DFT results

wurtzite AlN in P63mc, substitutional Ir impurity at the Al site (Ir_Al), charge 0, spin 1, about C3v symmetry, nucleus: N with 4 Al at 1.87 to 1.90 Å, 4.79 Å from the atom with the most spin, mean of 6 alike by DFT-HSE06 => ¹⁴N Fermi contact hyperfine constant 1.25 MHz, ¹⁴N dipolar HFCC A_dip (A∥ = A_iso + 2A_dip) 0.29 MHz, ¹⁴N nuclear quadrupole coupling constant -0.28 MHz, quadrupolar asymmetry parameter ηQ 0.10, net unpaired spin inside the atomic Voronoi polyhedron 0.009 electrons, local s-channel spin population (PAW-sphere projection) 0.001 electrons